DFT results

formula, symmetry, case, theory, remark, result, lab value
HfWN2, P-6m2, "(11-20) surface, 8.8 Å film", vdW-DF-cx, doubtful: it includes the strain energy of another functional's geometry, surface energy 2.95 J/m², -
GaAl2N3, Cm, "neutral Al vacancy (site 4 of 4), 36-atom cell", DFT (LDA), -, net spin moment of the cell 2.999 μB; largest spin moment on one atom 0.624 μB, -
trigonal cadmium germanium nitride (CdGeN₂), P3m1, biaxially strained by +1% in the ordered crystal's own (0001) plane, DFT-r2SCAN, doubtful, density of states within about 0.4 eV of the Fermi level 0.109 states/eV per atom, -
(001) body-centered cubic potassium metal surface, -, slab thickness = 7.8 Å, r2SCAN+rVV10, -, work function 2.14 eV, K (Im-3m): work function 2.25 eV (mean of literature values)
trigonal lanthanum lutetium oxide (LaLuO₃), P3m1, -, DFT-PBE, -, static permittivity 23.6, "LaLuO3 (perovskite, Pnma): static permittivity 22 (single crystal)"
Ta2O5, Cmmm, "(010) surface, 19.5 Å film", HSE06@PBE, -, electron affinity 3.97 eV, Ta2O5 (phase not stated): electron affinity 3.2 eV
monoclinic silicon (Si), C2/m, "(001) surface plane, H-terminated 17.4 Å slab", DFT-PBE, -, ionization potential 4.88 eV, -
(100) Cu2Sb-type manganese aluminum germanide surface, -, slab thickness = 9.6 Å, DFT (LDA), -, work function 4.57 eV, -
(111) L12 Zr₃Al surface, -, slab thickness = 5.0 Å, DFT (LDA), -, theoretical band gap 0.00 eV, "bulk Zr3Al (Pm-3m): band gap 0 eV (a metal, no gap)"
rhombohedral SnAlInGeO₆, R3, -, DFT-PBE, -, mean electron mass 1.13 electron masses, -
Pd4Au3Ag2In3, Imm2, "(010) surface, 12.6 Å film", DFT-PBE, -, surface energy 0.94 J/m², -
trigonal WMoS₃Se, P3m1, "Cr(W) defect, 1 out of 4", rev-vdW-DF2, doubtful, lattice constant a 3.188 Å; lattice constant c 12.50 Å; mean distance from the doped site to its 6 nearest neighbours 2.346 Å; change in volume per atom -1.191 %, -
(110) CsCl-type LiAg surface, -, slab thickness = 11.1 Å, DFT-r2SCAN, -, mean distance to the nearest neighbour 2.676 Å; distance between the film's outermost nuclei 9.319 Å; shortest distance between two atoms 2.603 Å, -
trigonal Ge₁₈SnC₅, P31m, -, PBE+D3, doubtful: it includes the strain energy of another functional's geometry, energy of mixing from Ge3Sn and Ge3C in the P3m1 structure 26.18 meV/atom, -
(010) monoclinic TaNbO₅ surface, P2₁/m, slab thickness = 3.9 Å, HSE06@PBE, -, ionization potential 7.99 eV, -
orthorhombic SnSiO₄, Pmmm, -, MACE-MPA-0 (machine-learned potential), -, highest zone-centre vibration of the computed cell 875.4 cm⁻¹, -